First-principles data

At the HSE06 level, Al₂VZr (I4/mmm, #139) shows a calculated E_gap of 0.00 eV.
At the r²SCAN level, In₂Cu₃PdZr₂ (P4̄m2, #115) shows an average DOS within approximately ±0.2 eV of the Fermi level of 0.238 states/eV per atom.
At the PBEsol level, HfTiWSi6 (P2) shows a bulk modulus B of 175 GPa.
At the HSE06 level, SnGeSi₆ (Pm, #6) shows a calculated E_gap of 0.45 eV.
At the PBEsol level, PbGeTeO₆ (P312, #149) shows a Debye characteristic temperature from elastic data of 379.7 K.
According to LDA, InAuAg₂ (P4/mmm, #123) has an average DOS within approximately ±0.2 eV of the Fermi level of 0.300 states/eV per atom and a mean Fermi speed of 11.73 10⁵ m/s.
At the LC-ωPBE level, AlIn₄As₅ (I4̄m2, #119) (same cell size and shape as In₄AlP₅) shows a calculated minimum direct band gap of 5.781 eV.
At the r²SCAN level, Ga₅PAs₂Sb₂ (R3m, #160) (remark: without LO-TO splitting) shows a highest-frequency Γ mode without LO–TO splitting of 349 cm⁻¹.
According to PET-OMat-S (machine-learned potential), Ca₂LiNaAsP (Pmm2, #25) (superlattice with a 1 + 1 repeat) has a Debye characteristic temperature from elastic data of 312.2 K.
According to r²SCAN, Cs₂HSeI (P2₁/m, #11) has a total (electronic + ionic) dielectric constant of 5.5.
According to r²SCAN, Ni₂Fe₃Ta (Fmm2, #42) has a mean atomic volume of 12.8 A^3/atom.
At the HLE17 level, As₄S₇ (P1̄, #2) (remark: doubtful) shows a harmonic mean of the directional hole effective masses of 0.775 mₑ.